First-principles data

With vdW-DF, we obtain for gallium incorporated on the zinc sublattice (site 2 of 3) in Sn3AlZn4Sr2 (C222) (1/12 substitution) (remark: doubtful: it includes the strain energy of another functional's geometry) a ΔE_sub of 0.01 eV. Calculations on arsenic incorporated on the silicon sublattice (12-fold site) in Ti10Si7 (P-31m) (1/14 substitution) with PET-MAD-S 1.6 (machine-learned potential) yield a ΔE_sub of -0.63 eV. Calculations on Al2CeGe2 (P-3m1) with HSE06 (remark: doubtful: the cells may be in different spin or electronic states, so their differences needn't come from the stated change) yield a DOS near E_F (about ±0.4 eV) of 0.595 states/eV per atom, a spin polarization near E_F of 59.12 % and a maximum local spin moment of 1.051 Bohr magnetons. With PBEsol, we obtain for a (10-10)-oriented surface of BiCuCa (P-62m) (12.4 Å slab) a calculated band gap of 0.00 eV. With PBEsol, we obtain for the (100) surface of TiCrN (P4/nmm) (4.4 Å film) (remark: doubtful) a mean NN distance of 1.933 Å, a slab thickness d between the centres of the outermost atoms of 2.959 Å and a shortest nearest-neighbor distance of 1.876 Å. With r2SCAN+rVV10, we obtain for SnZrHf2Se3S5 (P1) a crystal density of 5.468 g/cm3, a mean NN distance of 2.570 Å, a lattice parameter along the a axis of 7.400 Å, a cell parameter along the b axis of 7.401 Å, a unit cell dimension c of 7.468 Å and an average distance from Se to its 3 nearest neighbors of 2.688 Å. With PBEsol, we obtain for a neutral Nb-on-W antisite in TiNbW2Al12 (Pmmm) (32-atom cell, from the pure elements) a formation enthalpy of -1.24 eV. Calculations on a (110)-oriented surface of Pd3ZrSc2 (P4/mmm) (4.6 Å slab) with r2SCAN yield an electron work function of 3.52 eV.